First-principles data

At the GFN1-xTB (tight binding) level, TaSi$_4$C$_5$ [P3m1, no. 156] shows a density of states within about 0.2 eV of the Fermi energy of 0.363 states/eV per atom, a Hill-averaged shear modulus G$_H$ of 87.43 GPa, an E$_{VRH}$ of 226.4 GPa, a single-crystal elastic constant C11 of 328.3 GPa, a single-crystal elastic constant C12 of 123.3 GPa and a single-crystal elastic constant C13 of 93.68 GPa. According to rev-vdW-DF2, IrOS [P3m1, no. 156] has a density of states within about 0.2 eV of the Fermi energy of 0.966 states/eV per atom and a mean carrier speed at the Fermi energy of 2.104 10⁵ m/s. According to LDA+SOC, GaB$_2$N$_2$Sb [Cm, no. 8] has a density of states within about 0.2 eV of the Fermi energy of 0.302 states/eV per atom. According to PBE+D3, Pb$_2$CGe [Pmn2$_1$, no. 31] has a density of states within about 0.2 eV of the Fermi energy of 0.150 states/eV per atom. According to GGA-PBEsol, Ba$_2$SnPbO$_6$ [P4/mmm, no. 123] ((100)-plane biaxial strain: -3%, cell clamped out of plane) (remark: doubtful) has a density of states within about 0.2 eV of the Fermi energy of 0.011 states/eV per atom. At the revTPSS level, antifluorite dicopper telluride (remark: doubtful) shows a density of states within about 0.2 eV of the Fermi energy of 0.035 states/eV per atom. At the r²SCAN level, a 2D form of Ga$_2$SeTe$_2$ shows a density of states within about 0.2 eV of the Fermi energy of 0.361 states/eV per atom. At the r2SCAN+rVV10 level, TaReSe$_4$ [P$\bar{6}$m2, no. 187] (P = 2 GPa) shows a density of states within about 0.2 eV of the Fermi energy of 0.716 states/eV per atom. At the r²SCAN level, TaNbCN [P4/mmm, no. 123] shows a density of states within about 0.2 eV of the Fermi energy of 0.393 states/eV per atom and a mean carrier speed at the Fermi energy of 8.574 10⁵ m/s. At the r²SCAN level, Mn3Al [I4/mmm] (+2% biaxial strain in the (001) plane) shows a density of states within about 0.2 eV of the Fermi energy of 0.591 states/eV per atom, a mean carrier speed at the Fermi energy of 2.812 10⁵ m/s, an electron spin polarization in an energy window around E$_F$ of -60.26 % and a highest spin magnetic moment among all atomic sites of 3.724 Bohr magnetons. According to GGA-PBEsol, HfAl [P$\bar{6}$m2, no. 187] has a density of states within about 0.2 eV of the Fermi energy of 1.094 states/eV per atom and a mean carrier speed at the Fermi energy of 3.773 10⁵ m/s. According to WC, Fe2CoPd2 [I4mm] has a density of states within about 0.2 eV of the Fermi energy of 0.652 states/eV per atom, an electron spin polarization in an energy window around E$_F$ of -56.26 % and a highest spin magnetic moment among all atomic sites of 2.891 Bohr magnetons.